tetragonal NaY4GaS4 (I4/m, tetragonal), (310) facet by r2SCAN (remark: on (310), with the saddle 0.26 eV below the gas) -> r2SCAN E_act for surface dissociation of NH3 (gas-phase initial state) 0.00 eV
Pt3Si (Pnma), (101) surface by r2SCAN -> work function φ 5.4 eV